Computed values

With r²SCAN, we obtain for the (11-20) surface of YAlCO (P63mc, No. 186) (terminated by YAlCO over YAlCO, from the bulk band edges) an electron affinity of 1.95 eV.

Measurements on HfO2 (phase not stated) find an electron affinity of 2.5 eV. With r²SCAN, we obtain for the (121) surface of orthorhombic-I HfO2 (Pbca) (ending in O over 4 O, from the bulk band edges) an electron affinity of 2.72 eV.

With r²SCAN with HSE06 band edges, we obtain for H_i in ordered Mg0.5Zn0.5O (R-3m, No. 166) (growth conditions giving the lowest defect formation energy) (remark: further charges may be stable) a formation energy with Fermi level in mid gap of 1.36 eV.

With HSE, we obtain for RhSeBr (C2/m) a calculated layer band gap of 2.34 eV.